r²SCAN+rVV10 gives a Cl atom (bonded to 2 Ga of the surface) of reacted SiHCl3 (split into Cl2HSi (on Ga and O) and Cl (on Ga)) on bare β-Ga2O3(010) (coverage 0.73 per nm²) (remark: the surface is metastable, as it has a lower form; other products may be lower) a shortest Cl–Ga_surf bond distance of 2.27 Å, a max. Cl-Ga bond length (adsorbate-substrate) of 2.41 Å and a height above the topmost non-hydrogen atom of the adsorbate-free surface of 1.6 Å.